First-principles data

Formula  Space group  System  Functional  Result
Si2CN4  Aea2  +2.25% shear strain between [001] and [100]  MACE-MPA-0 (machine-learned potential)  E_strain 1.594 meV per atom; shear component of the stress tensor 1.662 GPa
rhombohedral ZrSc₂CaO₆  R3  under +3.6% shear between [112̄0] and [0001]  PBEsol  E_strain 3.551 meV per atom; shear component of the stress tensor 2.561 GPa
In4P3As  P3m1  +0.8% uniaxial strain along [0001]  PET-MAD-S 1.6 (machine-learned potential)  E_strain 0.534 meV per atom; applied uniaxial stress (σ > 0 for tension) 0.838 GPa
rhombohedral Sb₄Se₃  R3̄m  ε_[11̄00] = +2%, uniaxial  MACE-MPA-0+D3(BJ) (machine-learned potential)  E_strain 1.269 meV per atom; applied uniaxial stress (σ > 0 for tension) 0.775 GPa